Simulation summary

* monoclinic F2H2Sn (space group No. 15), at 4 GPa: rev-vdW-DF2 theoretical direct band gap 4.936 eV
* cubic Cu3Ti (space group No. 221): PBEsol (remark: without LO-TO splitting) ω_max(Γ) 239 cm-1